Simulation summary

Formula & Case & Method & Remark & Initial-state In 1s binding energy relative to the average for indium in the defect-free film [eV] & In 1s BE shift (initial state only, same atom, defective minus pristine) [eV] \\
\hline
amorphous In-Ga oxide (In:Ga = 1:1) & In atom (neighbours O at 2.13, 2.22, 2.30, 2.36, 2.36 and 2.54 Å; H at 1.95 Å; nearest metal Ga at 3.19 Å; 1.95 Å from the defect) at an O vacancy holding two H (charge 0; as two H on metals; the missing O was bonded to 1 In and 2 Ga; nearest metals Ga at 1.9 Å, Ga at 2.0 Å, In at 2.2 Å, In at 3.2 Å and Ga at 3.2 Å) & r2SCAN & not checked against measurements; a learned potential made the glass; with the core hole its sign may differ & 0.54 & 0.32 \\
a-InGaZnO4 obtained at a quenching rate of 270 K ps⁻¹ & In atom (bonded to 4 O; to 5 O without the defect; 1.77 Å from the defect) at an O vacancy holding one H (charge -1; as H on metal; the missing O was bonded to 1 In and 3 Zn; nearest metals In at 1.6 Å, In at 1.8 Å, Zn at 2.0 Å, Zn at 3.6 Å and In at 3.9 Å) & r2SCAN & not checked against measurements; a learned potential made the glass; metals trap two of the electrons, and in HSE06 such forms are almost never as stable as charge +1; includes a lasting rearrangement of the glass; without the cell's charged background, about 0.2 eV higher per unit of positive charge; with the core hole its sign may differ & 0.83 & 0.72 \\
amorphous InGaZnO_x (In/Ga/Zn molar ratio 4/1/1) & In atom (bonded to 6 O; 3.63 Å from the defect) at an O vacancy holding two H (charge 0; as two H on metals; the missing O was bonded to 4 In; nearest metals In at 2.2 Å, In at 2.2 Å, In at 2.2 Å, In at 2.3 Å and In at 3.7 Å) & r2SCAN & not checked against measurements; a learned potential made the glass; includes a lasting rearrangement of the glass; with the core hole its sign may differ & -0.36 & 0.21 \\
amorphous In-Zn-O with In:Zn = 5:1 & In atom (bonded to 5 O; 2.74 Å from the defect) at an O vacancy (charge +2; the missing O was bonded to 3 In; nearest metals In at 2.0 Å, In at 2.3 Å, In at 2.7 Å, In at 3.2 Å and In at 3.3 Å) & r2SCAN & not checked against measurements; a learned potential made the glass; without the cell's charged background, about 0.2 eV higher per unit of positive charge; with the core hole its sign may differ & 0.09 & 0.18 \\
amorphous InGaZnO_x (In/Ga/Zn molar ratio 3/1/1) & In atom (bonded to 5 O; 2.97 Å from the defect) at an O vacancy holding one H (charge +1; as H on metal; the missing O was bonded to 1 In and 3 Zn; nearest metals Zn at 2.0 Å, Zn at 2.1 Å, Zn at 2.4 Å, In at 2.5 Å and In at 3.0 Å) & r2SCAN & not checked against measurements; a learned potential made the glass; without the cell's charged background, about 0.2 eV higher per unit of positive charge; with the core hole its sign may differ & 0.06 & 0.24 \\
amorphous In-Ga-Zn oxide (In:Ga:Zn = 2:1:3) & In atom (bonded to 5 O; 3.78 Å from the defect) at an O vacancy (charge 0; the missing O was bonded to 2 In and 1 Zn; nearest metals Zn at 1.7 Å, In at 1.9 Å, In at 2.1 Å, In at 3.3 Å and Zn at 3.5 Å) & r2SCAN & not checked against measurements; a learned potential made the glass; it may ionize in a larger cell; with the core hole its sign may differ & -0.09 & 0.05 \\
amorphous In-Zn-O with In:Zn = 2:1 & In atom (bonded to 5 O; 3.05 Å from the defect) at interstitial H (charge -1; as H on metal; nearest metals Zn at 1.6 Å, In at 2.1 Å, In at 3.1 Å, In at 3.6 Å and Zn at 3.6 Å) & r2SCAN & not checked against measurements; a learned potential made the glass; usually not the lowest form at this charge; without the cell's charged background, about 0.2 eV higher per unit of positive charge; with the core hole its sign may differ & 0.26 & -0.01 \\
amorphous In-Zn-O with In:Zn = 1:1 & In atom (bonded to 5 O; 3.51 Å from the defect) at interstitial H (charge -1; as H on metal; nearest metals Zn at 1.7 Å, Zn at 1.8 Å, In at 2.2 Å, Zn at 3.3 Å and Zn at 3.3 Å) & r2SCAN & not checked against measurements; a learned potential made the glass; usually not the lowest form at this charge; includes a lasting rearrangement of the glass; without the cell's charged background, about 0.2 eV higher per unit of positive charge; with the core hole its sign may differ & -0.11 & -0.26 \\
amorphous InGaZnO_x (In/Ga/Zn molar ratio 1/3/2) & In atom (bonded to 5 O; 3.21 Å from the defect) at interstitial H (charge -1; as H on metal; nearest metals In at 1.8 Å, Ga at 2.7 Å, Ga at 2.7 Å, Zn at 2.8 Å and Zn at 2.9 Å) & r2SCAN & not checked against measurements; a learned potential made the glass; usually not the lowest form at this charge; without the cell's charged background, about 0.2 eV higher per unit of positive charge; with the core hole its sign may differ & 0.36 & 0.04 \\
amorphous In-Ga-O with In:Ga = 3:1 & In atom (bonded to 5 O; 3.93 Å from the defect) at an O vacancy holding two H (charge +2; as one H on metal and a hydroxyl; the missing O was bonded to 3 In; nearest metals In at 1.8 Å, In at 2.2 Å, In at 2.3 Å, In at 3.7 Å and In at 3.7 Å) & r2SCAN & not checked against measurements; a learned potential made the glass; without the cell's charged background, about 0.2 eV higher per unit of positive charge; with the core hole its sign may differ & 0.13 & 0.10 \\
amorphous InGaZnO_x (In/Ga/Zn molar ratio 2/1/2) & In atom (bonded to 5 O; 2.74 Å from the defect) at interstitial H (charge -1; as a hydroxyl; nearest metals Zn at 2.6 Å, In at 2.7 Å, In at 2.7 Å, Zn at 2.9 Å and In at 2.9 Å) & r2SCAN & not checked against measurements; a learned potential made the glass; it may ionize in a larger cell; metals trap two of the electrons, and in HSE06 such forms are almost never as stable as charge +1; without the cell's charged background, about 0.2 eV higher per unit of positive charge; with the core hole its sign may differ & 0.15 & 0.09 \\
amorphous InGaZnO_x (In/Ga/Zn molar ratio 3/1/2) & In atom (with a share of the trapped electrons; neighbours O at 2.08, 2.09, 2.14 and 2.14 Å; H at 1.98 Å; nearest metal Zn at 3.11 Å; 1.98 Å from the defect) at an O vacancy holding one H (charge -1; as H on metal; the missing O was bonded to 3 In and 1 Zn; nearest metals In at 1.7 Å, In at 2.1 Å, In at 2.5 Å, In at 2.7 Å and Zn at 3.7 Å) & r2SCAN & not checked against measurements; a learned potential made the glass; it may ionize in a larger cell; metals trap two of the electrons, and in HSE06 such forms are almost never as stable as charge +1; without the cell's charged background, about 0.2 eV higher per unit of positive charge; with the core hole its sign may differ & -0.17 & 0.31 \\
amorphous In-Ga-Zn oxide (In:Ga:Zn = 5:1:3) & In atom (bonded to 5 O; 3.14 Å from the defect) at interstitial H (charge -1; as a hydroxyl; nearest metals Zn at 2.6 Å, In at 2.8 Å, In at 2.9 Å, In at 3.1 Å and In at 3.1 Å) & r2SCAN & not checked against measurements; a learned potential made the glass; metals trap two of the electrons, and in HSE06 such forms are almost never as stable as charge +1; includes a lasting rearrangement of the glass; without the cell's charged background, about 0.2 eV higher per unit of positive charge; with the core hole its sign may differ & -0.21 & -0.09 \\
amorphous-phase In2O3 & In atom (bonded to 5 O; 3.51 Å from the defect) at an O vacancy holding one H (charge +1; as H on metal; the missing O was bonded to 4 In; nearest metals In at 2.0 Å, In at 2.1 Å, In at 2.4 Å, In at 2.4 Å and In at 3.7 Å) & r2SCAN & not checked against measurements; a learned potential made the glass; without the cell's charged background, about 0.2 eV higher per unit of positive charge; with the core hole its sign may differ & 0.40 & -0.01 \\
amorphous In-Zn-O with In:Zn = 1:2 & In atom (bonded to 6 O; to 5 O without the defect; 2.41 Å from the defect) at interstitial H (charge +1; as a hydroxyl; nearest metals Zn at 2.3 Å, Zn at 2.4 Å, In at 2.4 Å, Zn at 2.4 Å and In at 2.8 Å) & r2SCAN & not checked against measurements; a learned potential made the glass; without the cell's charged background, about 0.2 eV higher per unit of positive charge; with the core hole its sign may differ & 0.08 & 0.27 \\
amorphous InGaZnO_x (In/Ga/Zn molar ratio 4/2/3) & In atom (bonded to 6 O; 3.82 Å from the defect) at an O vacancy holding one H (charge +1; as H on metal; the missing O was bonded to 1 In, 1 Ga and 1 Zn; nearest metals Ga at 2.0 Å, Zn at 2.0 Å, In at 2.2 Å, In at 3.2 Å and In at 3.3 Å) & r2SCAN & not checked against measurements; a learned potential made the glass; includes a lasting rearrangement of the glass; without the cell's charged background, about 0.2 eV higher per unit of positive charge; with the core hole its sign may differ & -0.11 & -0.07 \\